- Sn5Si7 (space group Pmm2), neutral Si vacancy (site 3 of 7), 24-atom cell, Sn-rich: r2SCAN defect formation enthalpy ΔHf 2.69 eV
- WCl3Br (space group C2/m), Te on the Br site, 1 in 6: r2SCAN+D3(BJ) (remark: doubtful: it includes the strain energy of another functional's geometry) ΔE_sub 1.76 eV
- monoclinic Ba2CuSi2O7, neutral Ba vacancy, 24-atom cell: r2SCAN calculated maximum gap around the Fermi energy 3.984 eV, calculated energy separation between the highest filled and lowest empty states 0.367 eV
- SrMgAgAl2 (space group Imm2), neutral Sr vacancy, 25-atom cell, from the pure elements: mBEEF (remark: doubtful: it includes the strain energy of another functional's geometry) defect formation enthalpy ΔHf 3.17 eV
- W2Mo8Cr (space group C2/m): MACE-MPA-0 (machine-learned potential) GH 119.5 GPa, VRH Young's modulus 318.2 GPa, Voigt-Reuss-Hill Poisson ratio ν_VRH 0.331, polycrystalline longitudinal sound velocity 6.387 km s⁻¹, S-wave velocity of the polycrystalline material 3.208 km s⁻¹, ΘD (elastic) 430.2 K
- MgZnGa2Al2O8 (space group Imm2): SevenNet-0 (machine-learned potential) GH 76.39 GPa, VRH Young's modulus 199.7 GPa, ω_max(Γ) of the simulation cell 694.3 cm⁻¹, Voigt-Reuss-Hill Poisson ratio ν_VRH 0.307, polycrystalline longitudinal sound velocity 7.593 km s⁻¹, S-wave velocity of the polycrystalline material 4.008 km s⁻¹
- VAu3 (space group P4/nmm), (110) surface, 8.8 Å film: r2SCAN (remark: doubtful: the cell isn't fully relaxed) density of states within about 0.2 eV of the Fermi energy 0.459 states/eV per atom, spin polarisation near the Fermi level 26.93 %, highest spin magnetic moment among all atomic sites 1.954 μB
- Ga7AlP7As (space group Cm): AM05 calculated maximum gap around the Fermi energy 1.461 eV, calculated energy separation between the highest filled and lowest empty states 1.461 eV
- ScVF6 (space group Fm-3m), neutral F vacancy, 32-atom cell: PBEsol density of states within about 0.4 eV of the Fermi energy 0.454 states/eV per atom, spin polarisation near the Fermi level 100 %, total spin moment ms of the cell 9 μB, highest spin magnetic moment among all atomic sites 1.867 μB
- InAlNSb (space group P3m1): r2SCAN cell length a 3.914 Å, c lattice constant 6.521 Å, mass density 5.327 g/cm³, avg. NN distance rNN 2.158 Å, shortest interatomic contact 1.858 Å
- BaMg2Ag4Zn (space group R-3m), (11-20) surface, 9.2 Å film: PBEsol (remark: doubtful) density of states within about 0.2 eV of the Fermi energy 0.466 states/eV per atom
- NiO (space group I4/mmm): vdW-DF magnetic moment 0.94 Bohr magnetons per atom
- LiRuO3 (space group Pnma), (001) surface, 10.0 Å film: BEEF-vdW electron work function 6.00 eV
- Cu3AsSe4 (space group I-42m), Ir on the Cu site (site 2 of 2), 1 in 12: N12 ΔE_sub 1.14 eV
- Zr2TiGa2 (space group P4/mbm): PBEsol (remark: without LO-TO splitting) highest optical phonon frequency at Γ 271 cm⁻¹
- HfWO4 (space group P4/nmm), (100) surface, 7.1 Å film: r2SCAN (remark: doubtful: the cells may differ in a second way, such as a distortion that only some of them made, so their differences needn't come from the stated change) E_surf 1.17 J m-2
- MgLaPd (space group P-62m), (10-10) surface, 6.6 Å film: r2SCAN+SOC electron work function 2.69 eV
- CaZnSbH (space group R3m), (11-20) surface, 6.4 Å film: PBEsol IP 4.30 eV
- Co3Cu (space group R-3m), (11-20) surface, 3.7 Å film: r2SCAN+rVV10 calculated energy gap 0.00 eV
- PbHg3Se4 (space group I-42m): PBEsol direction-averaged hole mass mh (harmonic mean) 0.855 m_e, GH 4.63 GPa, VRH Young's modulus 13.44 GPa, elastic stiffness constant C11 52.40 GPa, elastic stiffness constant C12 43.26 GPa, elastic stiffness constant C13 42.06 GPa
- AgCuAu2Sn2 (space group Immm), (001) surface, 6.8 Å film: PBEsol E_surf 0.74 J m-2
- Ga2Te5 (space group I4/m), (101) surface, 5.1 Å film: HSE06 electron affinity (EA) 4.20 eV
- ZrTiS2Se2, sheet: SevenNet-l3i5 (machine-learned potential) (remark: doubtful: the cell and its end members may not have kept one structure) mixing enthalpy ΔH_mix with respect to TiSSe and ZrSSe in the same 2D structure 22.44 meV atom⁻¹
- CuBiO3 (space group Pnma), (100) surface, 13.2 Å film: HSE06 (remark: doubtful: it includes the strain energy of another functional's geometry) E_surf 0.38 J m-2